Crystal & Symmetry & Functional & Result \\
\hline
TiRuTeO7 & P212121 & r2SCAN+rVV10 & ρ_calc 5.92 g cm⁻³; energy relative to competing phases 10 meV per atom; atomisation energy per atom 5.19 eV atom⁻¹ \\
tetragonal In7MgNa2 & P-4m2, no. 115 & r²SCAN & ρ_calc 5.24 g cm⁻³; energy relative to competing phases 23 meV per atom; atomisation energy per atom 2.23 eV atom⁻¹; Fermi-level density of states 0.27 per eV per atom \\
orthorhombic NiMnSc6 & Pnma, no. 62 & r²SCAN & ρ_calc 3.73 g cm⁻³; energy relative to competing phases 59 meV per atom; atomisation energy per atom 4.10 eV atom⁻¹; Fermi-level density of states 1.17 per eV per atom \\
monoclinic V2CN4 & C2/m, no. 12 & r²SCAN & ρ_calc 3.63 g cm⁻³; energy relative to competing phases 186 meV per atom; atomisation energy per atom 5.75 eV atom⁻¹ \\
tetragonal Pt2FeW & I4/mmm, no. 139 & r²SCAN & ρ_calc 18.10 g cm⁻³; atomisation energy per atom 6.21 eV atom⁻¹; Fermi-level density of states 0.70 per eV per atom \\
triclinic TaMnBaO5 & P-1, no. 2 & r2SCAN+U & ρ_calc 6.87 g cm⁻³; energy relative to competing phases 18 meV per atom \\
Al4Si3 & Pmma & r²SCAN & ρ_calc 2.53 g cm⁻³; energy relative to competing phases 133 meV per atom; atomisation energy per atom 3.92 eV atom⁻¹; Fermi-level density of states 0.32 per eV per atom \\
WRh3As5 & P-4c2 & r2SCAN+rVV10 & ρ_calc 9.57 g cm⁻³; energy relative to competing phases 263 meV per atom; atomisation energy per atom 4.82 eV atom⁻¹; Fermi-level density of states 0.66 per eV per atom \\